| crystal | space group | case | theory | result | lab value |
|---|---|---|---|---|---|
| RuFe2Ni | P4/mmm | (110) surface, 4.2 Å film | PBE | γ_surf 2.0 J/m2 | - |
| AsSSe2Tl3 | Cm | (0 1 0) slab, 4.8 Å thin film | WC | calculated direct gap Eg,dir 1.965 eV | - |
| W2Mo2SeTe7 | Pm | Sb substituting for Te (site 5 of 7), 1 in 14 | r2SCAN+SOC | DOS near EF (about ±0.4 eV) 0.292 states/eV per atom | - |
| LaPb2Sn | P4/mmm | - | rev-vdW-DF2 | bulk modulus B0 48 GPa | - |
| AlAs2Ga2Sb | Imm2 | (1 0 0) slab, 8.3 Å thin film | PBE+D3(BJ) | CBM depth below vacuum 4.0 eV | - |
| La2OS2 | Pnma | (0 1 0) slab, 6.1 Å thin film | PET-MAD-S 1.6 (machine-learned potential) | γ_surf 0.9 J/m2 | - |
| CdI2-type I2Mg | P-3m1 | - | r2SCAN+D3(BJ) | isotropic shear modulus μ (Hill approximation) 10.36 GPa; VRH-averaged elastic modulus E 25.95 GPa; elastic stiffness coefficient c11 50.78 GPa; elastic stiffness coefficient c12 14.52 GPa; elastic stiffness coefficient c13 5.84 GPa; elastic stiffness coefficient c33 20.91 GPa | - |
| fluorite-type CoSi2 | Fm-3m | (1 1 0) slab, 7.5 Å thin film | PBEsol | electron work function 5.0 eV | CoSi2 (Fm-3m): work function = 4.4 eV (approximate mid-value of reported values) |